Simulation summary

formula  symmetry  case  functional  remark  result
Nb (niobium)  Im-3m  under (112)[11-1] shear, all other stress components relaxed  PBEsol  not checked against measurements; in r2SCAN an instability sets in before the peak  engineering shear strain at the peak stress 42 %
a-SiOₓ (x = 1.5, Si44O66 model)  -  one triplet O2 molecule, solute at rest in its lowest-energy site in one amorphous cell, centred 3.03 Å from the nearest atom of the solute-free host, minimum solute–host separation r(O–O) = 3.10 Å  r²SCAN+rVV10  the glass is a bond-switching model; the search can miss sites where the gas takes an electron or reacts  harmonic wavenumber of the guest with the glass held still (highest mode) 1640 cm-1; harmonic wavenumber of the guest with the glass held still (2nd highest mode) 100 cm-1; harmonic wavenumber of the guest with the glass held still (3rd highest mode) 80 cm-1; harmonic wavenumber of the guest with the glass held still (4th highest mode) 70 cm-1; harmonic wavenumber of the guest with the glass held still (5th highest mode) 60 cm-1
hexagonal lanthanum oxide  -  Sb-for-La substitution, total spin moment of 0 μB in the +2 charge state and 1 μB in the +1 charge state, with a metastable structure in the +2 charge state  HISS  one charge is never the lowest (negative U); the host also self-traps holes; such values missed their lab check  vertical emission energy if radiative (hole capture at charge +1) 0.94 eV; vertical photoionization energy (hole release from charge +2) 4.41 eV
an interstitial O2 molecule in amorphous Ga-Zn oxide (Ga:Zn = 2:1)  -  at a site beside a void where it rests at charge 0 as a triplet O2 molecule, with O bonded to no metal, and O bonded to no metal  HSE06 (relaxed in HSE06)  a learned potential made the glass; not checked against measurements, and a related check on crystals missed; one site in one model  transition level below conduction band (0/-1) 0.43 eV; transition level below conduction band (-1/-2) 0.93 eV
a-In–Ga–Zn–O with cation ratio In:Ga:Zn = 2:1:2  -  In atom (bonded to 6 O; 3.86 Å from the defect) at an O vacancy holding one H (charge +1; as H on metal; the missing O was bonded to 2 Ga and 1 Zn; nearest metals Ga at 1.7 Å, Zn at 2.1 Å, Ga at 2.8 Å, Zn at 2.9 Å and In at 3.4 Å)  LAK on r²SCAN geometries  such values missed their lab check, which had only other elements; a learned potential made the glass; includes a lasting rearrangement of the glass  quadrupole coupling C_Q of ¹¹⁵In 199 MHz
β-Si3N4(0001) with 6.0 NH2/nm² and 6.0 NH/nm²  -  band of the rock of NH2 bonded to Si (5 modes per cell) at the reacting site before the step Mo(CO)6 → Mo(CO)5* + CO, A_cell = 1.5 nm²  PBEsol  such values missed their lab check in r2SCAN+rVV10  harmonic wavenumber (intensity-weighted mean) 876 cm-1
gas-phase conversion of WOF4 to WO(CH3CH2O)F3 via protonolysis by CH3CH2OH with release of HF  -  -  ωB97X-D3(BJ)  -  reaction entropy at 298 K and 1 bar -14.8 J/(mol K); zero-point contribution to the reaction enthalpy -6.0 kJ/mol
a-In–Ga–Zn–O with cation ratio In:Ga:Zn = 1:3:6  -  O atom (bonded to 4 Zn at 1.93 to 1.95 Å), pristine, quenched model 6  r²SCAN with semicore states  such values missed their lab check; a learned potential made the glass  quadrupole coupling C_Q of ¹⁷O -1.25 MHz